DFT (r2SCAN) run on Al3La3MnSn2 [P-62m] finished: electrons per atom (filled shells, Al 3p) = 2.1, band centre from the Fermi level (filled shells, Al 3p) = -2.64 eV, electrons per atom (filled shells, Sn 5s) = 1.3, band centre from the Fermi level (filled shells, Sn 5s) = -7.39 eV, electrons per atom (filled shells, Sn 5p) = 2.8, band centre from the Fermi level (filled shells, Sn 5p) = -2.10 eV
DFT (r2SCAN) run on Ba3GeO5 [R3m] finished: electrons per atom (filled shells, O 2p) = 5.3, band centre from the valence band top (filled shells, O 2p) = -1.95 eV
r2SCAN+rVV10 run on Cl3Cs2Li [C2/c] finished: electrons per atom (filled shells, Cs 5p) = 6.0, band centre from the valence band top (filled shells, Cs 5p) = -5.92 eV, electrons per atom (filled shells, Cl 3p) = 5.8, band centre from the valence band top (filled shells, Cl 3p) = -0.61 eV
DFT (r2SCAN) run on CaCu2GaSi [Imm2] finished: electrons per atom (filled shells, Si 3p) = 3.4, band centre from the Fermi level (filled shells, Si 3p) = -3.10 eV
r2SCAN+rVV10 run on C17H13NOS2 [P-1] finished: electrons per atom (filled shells, C 2p) = 2.8, band centre from the valence band top (filled shells, C 2p) = -4.92 eV, electrons per atom (filled shells, H 1s) = 0.7, band centre from the valence band top (filled shells, H 1s) = -5.73 eV, electrons per atom (filled shells, O 2p) = 4.6, band centre from the valence band top (filled shells, O 2p) = -3.78 eV
DFT (r2SCAN) run on AuNi4Pd [F-43m] finished: electrons per atom (filled shells, Ni 3d) = 8.8, band centre from the Fermi level (filled shells, Ni 3d) = -1.84 eV, electrons per atom (filled shells, Pd 4d) = 9.4, band centre from the Fermi level (filled shells, Pd 4d) = -2.78 eV, electrons per atom (filled shells, Au 5d) = 9.7, band centre from the Fermi level (filled shells, Au 5d) = -4.70 eV
DFT (r2SCAN) run on CoSc4Zr [C2/m] finished: electrons per atom (filled shells, Sc 3d) = 1.9, band centre from the Fermi level (filled shells, Sc 3d) = -1.19 eV, electrons per atom (filled shells, Zr 4d) = 3.3, band centre from the Fermi level (filled shells, Zr 4d) = -1.00 eV, electrons per atom (filled shells, Co 3d) = 7.9, band centre from the Fermi level (filled shells, Co 3d) = -2.00 eV
DFT (r2SCAN) run on F4La2S [P42/mnm] finished: electrons per atom (filled shells, F 2p) = 5.5, band centre from the valence band top (filled shells, F 2p) = -3.73 eV
DFT (r2SCAN) run on La5Rh4Si10 [P4/mbm] finished: electrons per atom (filled shells, La 5d) = 2.3, band centre from the Fermi level (filled shells, La 5d) = -2.67 eV, electrons per atom (filled shells, La 4f) = 0.2, band centre from the Fermi level (filled shells, La 4f) = -1.78 eV, electrons per atom (filled shells, Rh 4d) = 8.3, band centre from the Fermi level (filled shells, Rh 4d) = -2.82 eV
DFT (r2SCAN) run on CoFePd4 [C2/m] finished: electrons per atom (filled shells, Fe 3d) = 6.4, band centre from the Fermi level (filled shells, Fe 3d) = -3.74 eV, electrons per atom (filled shells, Co 3d) = 7.6, band centre from the Fermi level (filled shells, Co 3d) = -2.74 eV, electrons per atom (filled shells, Pd 4d) = 9.3, band centre from the Fermi level (filled shells, Pd 4d) = -3.04 eV
DFT (r2SCAN) run on Au4Ba3Cu2 [C2/m] finished: electrons per atom (filled shells, Ba 5p) = 6.0, band centre from the Fermi level (filled shells, Ba 5p) = -14.02 eV, electrons per atom (filled shells, Cu 3d) = 9.9, band centre from the Fermi level (filled shells, Cu 3d) = -2.60 eV, electrons per atom (filled shells, Au 5d) = 9.8, band centre from the Fermi level (filled shells, Au 5d) = -4.70 eV
r2SCAN+U run on NiO8P2Te [P-1] finished: electrons per atom (filled shells, Te 5p) = 1.8, band centre from the valence band top (filled shells, Te 5p) = -5.52 eV, electrons per atom (filled shells, O 2p) = 5.0, band centre from the valence band top (filled shells, O 2p) = -3.30 eV
DFT (r2SCAN) run on NiSb2Zr2 [P63/mmc] finished: electrons per atom (filled shells, Sb 5p) = 3.7, band centre from the Fermi level (filled shells, Sb 5p) = -4.08 eV
DFT (r2SCAN) run on BaCaPd2 [R-3m] finished: electrons per atom (filled shells, Ba 5p) = 6.0, band centre from the Fermi level (filled shells, Ba 5p) = -13.63 eV, electrons per atom (filled shells, Pd 4d) = 9.7, band centre from the Fermi level (filled shells, Pd 4d) = -2.39 eV
DFT (r2SCAN) run on BaCuScSe3 [Cmcm] finished: electrons per atom (filled shells, Ba 5p) = 6.0, band centre from the valence band top (filled shells, Ba 5p) = -13.35 eV, electrons per atom (filled shells, Cu 3d) = 9.7, band centre from the valence band top (filled shells, Cu 3d) = -2.11 eV, electrons per atom (filled shells, Sc 3d) = 1.7, electrons per atom (filled shells, Se 4p) = 5.0
r2SCAN+rVV10 run on La6P3S2Sb [C2/m] finished: electrons per atom (filled shells, La 5d) = 2.0, electrons per atom (filled shells, La 4f) = 0.2, band centre from the Fermi level (filled shells, La 4f) = -2.23 eV, electrons per atom (filled shells, Sb 5s) = 1.4, band centre from the Fermi level (filled shells, Sb 5s) = -8.90 eV, electrons per atom (filled shells, Sb 5p) = 3.6
DFT (r2SCAN) run on SrVSbO6 [P-31c] finished: electrons per atom (filled shells, O 2p) = 5.0, band centre from the valence band top (filled shells, O 2p) = -1.80 eV
DFT (r2SCAN) run on Ag3O12Ti4Y [Im-3] finished: electrons per atom (filled shells, Ag 4d) = 9.5, band centre from the Fermi level (filled shells, Ag 4d) = -3.31 eV, electrons per atom (filled shells, Y 4d) = 1.1, band centre from the Fermi level (filled shells, Y 4d) = -4.06 eV, electrons per atom (filled shells, Ti 3d) = 2.0, band centre from the Fermi level (filled shells, Ti 3d) = -4.66 eV
r2SCAN+rVV10 run on Cs4CuP2Cl12 [C2/m] finished: electrons per atom (filled shells, Cs 5p) = 6.0, band centre from the valence band top (filled shells, Cs 5p) = -7.06 eV, electrons per atom (filled shells, Cu 3d) = 9.4, band centre from the valence band top (filled shells, Cu 3d) = -2.21 eV, electrons per atom (filled shells, P 3p) = 2.3, electrons per atom (filled shells, Cl 3p) = 5.5
DFT (r2SCAN) run on Co5Rh2 [C2/c] finished: electrons per atom (filled shells, Co 3d) = 7.7, band centre from the Fermi level (filled shells, Co 3d) = -2.70 eV, electrons per atom (filled shells, Rh 4d) = 8.4, band centre from the Fermi level (filled shells, Rh 4d) = -3.09 eV
r2SCAN+rVV10 run on Cl6InPaTl [P-31c] finished: electrons per atom (filled shells, Tl 6s) = 2.0, band centre from the valence band top (filled shells, Tl 6s) = -5.15 eV, electrons per atom (filled shells, Tl 6p) = 0.6, electrons per atom (filled shells, In 5s) = 2.0, band centre from the valence band top (filled shells, In 5s) = -3.24 eV, electrons per atom (filled shells, In 5p) = 0.7
r2SCAN+rVV10 run on S6TiV2 [C2/m] finished: electrons per atom (filled shells, Ti 3d) = 2.7, electrons per atom (filled shells, V 3d) = 3.7, band centre from the Fermi level (filled shells, V 3d) = -2.77 eV, electrons per atom (filled shells, S 3p) = 4.5, band centre from the Fermi level (filled shells, S 3p) = -3.16 eV
DFT (r2SCAN) run on Sr2CaGa2Ge2 [Immm] finished: electrons per atom (filled shells, Ge 4p) = 3.7, band centre from the Fermi level (filled shells, Ge 4p) = -2.25 eV
DFT (r2SCAN) run on Ge4Hf2Ti3 [P21/c] finished: electrons per atom (filled shells, Ge 4p) = 3.1, band centre from the Fermi level (filled shells, Ge 4p) = -3.24 eV